compound; symmetry; method; remark; magnetic moment per atom [μ_B/atom]
V3W5Cu2; R-3m; DFT-r2SCAN; -; 0.0
Cu1 Ge3 Mg1 N5; #5; DFT-r2SCAN; -; 0.0
Fe1 Ga2 Mn2 Rh4 Zr1; #12; DFT-r2SCAN; -; 0.0
O3 Ru1; #221; DFT-r2SCAN; -; 0.0
NbCo2Pt; I4/mmm; DFT-r2SCAN; -; 0.0
La4CoC3; Pm-3m; DFT-r2SCAN; -; 0.4
Cr3 Ge1; #123; DFT-r2SCAN; -; 0.7
CoTeO4; I41md; r2SCAN+U; -; 0.0
N5 Sr1 V1 Zr2; #14; r2SCAN+rVV10; -; 0.0
Co2 Nb1 Si1; #62; DFT-r2SCAN; -; 0.0
Ni2 S5 Y2; #155; r2SCAN+rVV10; the magnetic order is undecided; 0.1
Al3 Ir1 Mo1; #221; DFT-r2SCAN; -; 0.3
SrPbLa2Ni2Ru2O12; P-1; DFT-r2SCAN; the magnetic order is undecided; 0.0
Au2 Ir1 O5 Pt2; #31; DFT-r2SCAN; the magnetic order is undecided; 0.1
Hg3O2(TeO3); P63mc; r2SCAN+rVV10; -; 0.0
O3 Sr1 Tc1; #62; DFT-r2SCAN; -; 0.0